Computed values

Compound & System & Theory & Remark & Result \\
\hline
isolated slab of 6 cation layers cleaved from bulk rutile TiO$_{2}$ (P42/mnm) along the (110) plane & 2×1 cell, bare, doped with 1 N for O and 1 F for O per 38 Å² cell, dopants in the outermost cation layer & one-shot HSE06 on r2SCAN+rVV10 orbitals and geometries & not checked against measurements; the k-mesh can miss a band edge & ionisation energy (face near the dopants) 7.55 eV; ionisation energy (far face) 7.84 eV \\
a free-standing (101) film of 8 cation layers cut from polar orthorhombic (Pca21) HfO2 & polar axis c, with 3 H2O taken up on each face per 36 Å² cell & one-shot HSE06 on r2SCAN+rVV10 orbitals and geometries & not checked against measurements; it may have no barrier to the lower form; sensitive to the arrangement of H; only metastable; the k-mesh can miss a band edge & ionisation energy (polarization's positive face) 4.82 eV; calculated band gap (counting any surface states) 4.15 eV \\
Pca2_1 Hf$_{0.5}$Zr$_{0.5}$O$_{2}$ (001) slab in vacuum (4 cation layers) & polar axis c, Hf and Zr in alternate planes, with 2 H2O taken up on each face per 26 Å² cell & HSE06 on r2SCAN+rVV10 geometries & this method missed its lab check; it may have no barrier to the lower form; sensitive to the arrangement of H; only metastable; the k-mesh can miss a band edge & ionisation energy (from the bulk band edge, polarization's positive face) 5.43 eV; ionisation energy (from the bulk band edge, polarization's negative face) 6.08 eV \\
a free-standing (01-11) film of 6 cation layers cut from hexagonal (P-3m1) La2O3 & indexed on a 3.9 × 3.9 × 6.1 Å cell, 2×1 cell, with 8 H2O taken up on each face per 55 Å² cell & r2SCAN+rVV10 & not checked against measurements; some molecules are loosely bound and turn easily; sensitive to the arrangement of H; the k-mesh can miss a band edge & ionisation energy (mean of both faces) 5.19 eV; electron affinity (mean of both faces) 0.96 eV; calculated band gap (counting any surface states) 4.23 eV \\
Pca2_1 ZrO$_{2}$ (100) slab in vacuum (6 cation layers) & polar axis c, 1×2 cell, bare, doped with 2 Nd for Zr and 1 O vacancy per 51 Å² cell, dopants in the second cation layer & r2SCAN+rVV10 & not checked against measurements; the k-mesh can miss a band edge; 4f levels left out & ionisation energy (face near the dopants) 6.91 eV; ionisation energy (far face) 7.58 eV; electron affinity (face near the dopants) 3.20 eV; electron affinity (far face) 3.87 eV; calculated band gap (counting any surface states) 3.71 eV \\
isolated slab of 6 cation layers cleaved from bulk rutile GeO$_{2}$ (P42/mnm) along the (110) plane & 2×1 cell, bare, doped with 2 N for O and 1 O vacancy per 36 Å² cell, dopants in the middle layers & r2SCAN+rVV10 & not checked against measurements; the k-mesh can miss a band edge & ionisation energy (mean of both faces) 8.07 eV; electron affinity (mean of both faces) 6.21 eV; calculated band gap (counting any surface states) 1.87 eV \\
substrate-free ZrO$_{2}$ film 5 cation layers thick, cut parallel to the ($\bar{1}$11) plane of the monoclinic P21/c crystal & with 6 H2O taken up on each face per 44 Å² cell & r2SCAN+rVV10 & not checked against measurements; some molecules are loosely bound and turn easily; sensitive to the arrangement of H; the k-mesh can miss a band edge & ionisation energy (mean of both faces) 5.62 eV; electron affinity (mean of both faces) 1.40 eV \\
10-cation-layer free-standing (11$\bar{2}$0) slab of hexagonal wurtzite ZnO (P63mc) & with 1 × (O replaced by 2 Cl) on each face per 29 Å² cell & one-shot HSE06 on r2SCAN+rVV10 orbitals and geometries & this method missed its lab check; the k-mesh can miss a band edge & ionisation energy (from the bulk band edge, mean of both faces) 7.59 eV \\